Benchmark for gadolinite (Y2Be2FeSi2O10)

Density. Measurements give 4.41 g/cm³ (gadolinite, synthetic). Calculations give 4.39 g/cm³ with r2SCAN+U, 4.4 g/cm³ with r²SCAN and 4.4 g/cm³ with HSE06.